Computed values

With rev-vdW-DF2, we obtain for a parallel bilayer of H-WTe2 on H-MoTe2 in AbA CaC stacking (sites lettered from the bottom, anions in capitals, strained to a common lattice) (remark: not checked against measurements; sensitive to the choice of valence shells) a relative stacking energy (AbA BcB set to zero) of -2.49 meV per unit cell and a distance from the top atomic plane of the lower layer to the bottom atomic plane of the upper layer of 3.443 Å.
With optB86b-vdW, we obtain for a parallel bilayer of H-MoTe2 in AbA AbA stacking (sites lettered from the bottom, anions in capitals) (remark: not checked against measurements; sensitive to the choice of valence shells) a relative stacking energy (AbA BcB set to zero) of 90.45 meV per unit cell and a distance from the top atomic plane of the lower layer to the bottom atomic plane of the upper layer of 4.172 Å.
Calculations on a bilayer of H-MoSTe (Te-Mo-S from the bottom) on WSe2 with its upper layer shifted 5/12 of the cell's long diagonal from AbA AbA stacking (sites lettered from the bottom, anions in capitals, strained to a common lattice, AbA BcB is at 1/3) with r²SCAN+rVV10 (remark: not checked against measurements) yield a relative stacking energy (AbA BcB set to zero) of 6.48 meV per unit cell, a distance from the top atomic plane of the lower layer to the bottom atomic plane of the upper layer of 3.569 Å and an electrostatic potential step Δφ across the slab (vacuum above minus below) of -1476.6 mV.
Calculations on a parallel-stacked WS₂-on-MoS₂ heterobilayer in the AbA CaC configuration (sites lettered from the bottom, anions in capitals, strained to a common lattice) with optB86b-vdW (remark: not checked against measurements; sensitive to the choice of valence shells) yield a relative stacking energy (AbA BcB set to zero) of -0.91 meV per unit cell and a distance from the top atomic plane of the lower layer to the bottom atomic plane of the upper layer of 3.054 Å.